{"compound": "(001)-oriented polar orthorhombic Hf₀.₅Zr₀.₅O₂ (space group Pca2_1) between short-circuited (110)-oriented molybdenum electrodes", "system": "8 cation planes thick, ordered alloy, bcc Mo strained to fit the film, abrupt single-domain model, polarization counted from cubic fluorite, with 1/6 O added for each outermost cation at its top interface, polarized away from the top interface, at the interface that the polarization points away from", "method": "r2SCAN+rVV10", "remark": "not checked against measurements", "areal density of contacts from the film's O to the electrode's Mo [per nm²]": 24.0, "shortest length of contacts from the film's O to the electrode's Mo [Å]": 2.06, "mean length of contacts from the film's O to the electrode's Mo [Å]": 2.20, "areal density of contacts from the film's Zr to the electrode's Mo [per nm²]": 12.6, "shortest length of contacts from the film's Zr to the electrode's Mo [Å]": 2.97, "mean length of contacts from the film's Zr to the electrode's Mo [Å]": 3.38}